BaCa2Ag4 [Immm, #71]
functional: r2SCAN
shear modulus: 16.2 GPa
E-modulus: 42.5 GPa
Poisson's ratio: 0.31
D_calc: 5.49 g cm⁻³
bulk modulus B: 36.8 GPa
universal anisotropy index (5G_V/GR + KV/KR − 6): 0.40

2H-silver indium oxide [P6_3/mmc, #194]
functional: r2SCAN
dE_g/dP: 17.2 meV/GPa
theoretical ∂Eg/∂(ln V): -2.10 eV
theoretical direct-gap volume deformation potential aV: -3.08 eV
bulk modulus B: 123 GPa

ZrNi [Pmma, #51]
functional: r2SCAN
Bader partial charge averaged over Zr sites: 1.36 e
Bader partial charge averaged over Ni sites: -1.36 e

HfZnIn [P-6m2, #187]
functional: r2SCAN
imaginary part of the interband dielectric function at 3 eV: 18
imaginary part of the interband dielectric function at 5 eV: 12

AcAlF6 [R-3m, #166]
functional: r2SCAN
basal-plane hole effective mass: 2.0 m0
effective hole mass along the crystallographic c axis: 10 m0

Ba3CuSb2O9 [C2/m, #12]
functional: r2SCAN+U
Sb–O nearest-neighbor distance: 1.94 Å
Cu–O nearest-neighbor distance: 1.98 Å
Ba–O nearest-neighbor distance: 2.82 Å

Eu2ZnVO2Se2 [P3m1, #156]
functional: HSE06
theoretical electronic band gap: 0.99 eV

TiFeNiGa [F-43m]
functional: r2SCAN
highest spin moment in any atom-centred sphere: 1.75 Bohr magnetons

Ba2GdInSe5 [Cmc21]
functional: r2SCAN+rVV10
highest spin moment in any atom-centred sphere: 6.98 Bohr magnetons
total energy of the lowest non-AM ordering minus that of the lowest AM ordering: -0.9 meV per magnetic atom

YMgCu10 [Pmmm, #47]
functional: r2SCAN
DOS at the Fermi level: 0.38 per eV per atom

Cs2KIrO6 [Fm-3m, #225]
functional: HSE06
theoretical lowest direct bandgap: 1.56 eV
theoretical Eg (with SOC): 1.48 eV
theoretical Eg^dir (with SOC): 1.49 eV

Ba2YIn2Bi4 [C2/m, #12]
functional: r2SCAN+rVV10
mean Ba Bader volume: 30.2 Å³
mean Y Bader volume: 18.0 Å³
mean In Bader volume: 27.6 Å³
mean Bi Bader volume: 44.8 Å³